Formula	Symmetry	Functional	Reflectance at a wavelength of 450 nm [%]	Reflectance at a wavelength of 550 nm [%]	Reflectance at a wavelength of 633 nm [%]	Reflectance at a wavelength of 650 nm [%]
ScCo6Si6	P6/mmm	r2SCAN meta-GGA	43	34	42	47
rhombohedral SrMgPdZn	No. 160	r2SCAN meta-GGA	58	66	70	71
β-pyrochlore RbOs2O6	-	r2SCAN meta-GGA	23	22	52	59
monoclinic Ba2In2Bi2As	No. 12	r2SCAN+rVV10	48	45	51	53
triclinic Au4GaSb	No. 2	r2SCAN meta-GGA	75	77	77	77
Co2VGe	Fm-3m	r2SCAN meta-GGA	65	57	48	48
hexagonal ScCo3Ge2	No. 191	r2SCAN meta-GGA	45	54	57	57
MgHf2Ga9	P4/mmm	r2SCAN meta-GGA	70	68	69	69
orthorhombic Ba3Zn2Ge3	No. 63	r2SCAN meta-GGA	55	53	52	52
CaPd3B	P21/m	r2SCAN meta-GGA	50	49	52	52
Sc3Zn9Al2	Immm	r2SCAN meta-GGA	50	54	56	57
monoclinic CuAg3	No. 12	r2SCAN meta-GGA	65	83	93	94
TiW	Amm2	r2SCAN meta-GGA	49	50	55	57
cubic Y6MgTe8	No. 225	r2SCAN+rVV10	27	13	9	10
orthorhombic CaPdZn2	No. 63	r2SCAN meta-GGA	63	73	74	74
Ca2Rh	Fm-3m	r2SCAN meta-GGA	38	55	54	55
VPtAl2	P4/mmm	r2SCAN meta-GGA	42	43	44	46
tetragonal Ta5RuPt4	No. 123	r2SCAN meta-GGA	55	59	61	61
rhombohedral ordered Ga0.5Al0.5O	No. 166	r2SCAN meta-GGA	47	45	36	35
cubic GaTh4Se3	No. 221	r2SCAN+rVV10	38	44	50	51
TiFe	Pm-3m	r2SCAN meta-GGA	61	59	59	59
orthorhombic CrCo3	No. 59	r2SCAN meta-GGA	66	68	66	65
tetragonal Ca2YSnO	No. 123	r2SCAN meta-GGA	40	33	26	27
monoclinic Ag2Pd3Se6	No. 12	r2SCAN meta-GGA	59	63	64	64
tetragonal SnSbO4	No. 109	r2SCAN meta-GGA	6	17	18	17
monoclinic Tl4N2Br5	No. 12	r2SCAN+rVV10	13	12	13	14
trigonal AgZn4Al7	No. 164	r2SCAN meta-GGA	86	84	82	83
tetragonal YNiGa6	No. 123	r2SCAN meta-GGA	60	61	57	58
orthorhombic La4NiPt3	No. 25	r2SCAN meta-GGA	46	47	48	49
trigonal BaSrPtAu	No. 156	r2SCAN meta-GGA	24	38	48	49
CeYSeS	R3m	r2SCAN meta-GGA	30	49	55	58
rhombohedral Sc2MgZr	No. 160	r2SCAN meta-GGA	49	56	66	65